Calculated properties

PBEsol run on the Σ7 (321)[-111] symmetric tilt grain boundary in fcc Al, pulled along its normal at 0 K with the lateral lattice held, 52-site bicrystal 4.9 Å across at its narrowest with boundaries 14 Å apart, 450 eV cutoff, strain counted from the clean bicrystal's length, tension positive (remark: not fully relaxed) finished: normal stress (at 19.5% strain) = 6.3 GPa, normal stress (at 21% strain) = 6.5 GPa
RPBE run on the Σ11 (113)[1-10] symmetric tilt grain boundary in fcc Ir, pulled along its normal at 0 K with the lateral lattice held, 22-site bicrystal 2.7 Å across at its narrowest with boundaries 13 Å apart, 450 eV cutoff, strain counted from the clean bicrystal's length, tension positive (remark: not fully relaxed) finished: normal stress (at 9.75% strain) = 23.4 GPa, normal stress (at 10.5% strain) = 18.5 GPa, normal stress (at 12% strain) = 21.8 GPa
RPBE run on Re substituting for Mo at the Σ5 (310)[001] symmetric tilt grain boundary in bcc Mo, one Re per 0.31 nm² of grain boundary, 0 K tensile test along the boundary normal without Poisson contraction, 52-site bicrystal, smallest width 5.2 Å, boundary separation 13 Å, strain referenced to the pristine bicrystal length, tensile positive (remark: not fully relaxed) finished: normal stress (at 13.5% strain) = 17.0 GPa, normal stress (at 15% strain) = 16.0 GPa
r²SCAN run on substitutional Pb at the Σ5(210)[001] symmetric tilt grain boundary in fcc Cu, one Pb per 0.14 nm² of grain boundary, 0 K tensile test along the boundary normal without Poisson contraction, 30-site bicrystal, smallest width 3.6 Å, boundary separation 12 Å, strain referenced to the pristine bicrystal length, tensile positive finished: normal stress (at 0% strain) = -14.0 GPa, normal stress (at 3% strain) = -7.1 GPa, normal stress (at 6% strain) = -1.4 GPa, normal stress (at 9% strain) = 3.2 GPa, normal stress (at 12% strain) = 6.1 GPa, normal stress (at 15% strain) = 7.7 GPa
PBEsol run on a perfect crystal of CsCl-type IrAl, pulled normal to (111) at 0 K with the lateral lattice held and no shear, in its smallest cell, which allows no slip, tension positive finished: normal stress (at 31.5% strain) = 35.6 GPa, normal stress (at 33% strain) = 35.5 GPa, normal stress (at 36% strain) = 35.2 GPa, normal stress (at 39% strain) = 34.7 GPa
r²SCAN run on Σ3 (111)[1-10] symmetric tilt grain boundary in bcc W, 0 K tensile test normal to the GB at fixed cross section, bicrystal model with 30 sites, 4.5 Å smallest width and 14 Å GB spacing, plane waves up to 450 eV, elongation relative to the clean bicrystal, tension positive finished: normal stress (at 0% strain) = -0.4 GPa, normal stress (at 3% strain) = 10.9 GPa, normal stress (at 6% strain) = 20.7 GPa, normal stress (at 9% strain) = 28.8 GPa, normal stress (at 12% strain) = 34.5 GPa, normal stress (at 15% strain) = 38.9 GPa
RPBE run on substitutional Ga at the Σ5(310)[001] symmetric tilt grain boundary in fcc Ag, one Ga per 0.27 nm² of grain boundary, 0 K tensile test along the boundary normal without Poisson contraction, 40-site bicrystal, smallest width 4.1 Å, boundary separation 13 Å, strain referenced to the pristine bicrystal length, tensile positive (remark: not fully relaxed) finished: normal stress (at 13.5% strain) = 4.2 GPa, normal stress (at 15% strain) = 4.3 GPa
PBEsol run on (101)[010] symmetric tilt grain boundary in C11b WSi2, 0 K tensile test normal to the GB at fixed cross section, bicrystal model with 24 sites, 3.2 Å smallest width and 12 Å GB spacing, plane waves up to 450 eV, elongation relative to the clean bicrystal, tension positive finished: normal stress (at 0% strain) = 0.5 GPa, normal stress (at 3% strain) = 13.0 GPa, normal stress (at 6% strain) = 23.0 GPa, normal stress (at 9% strain) = 30.5 GPa, normal stress (at 12% strain) = 35.6 GPa, normal stress (at 15% strain) = 38.4 GPa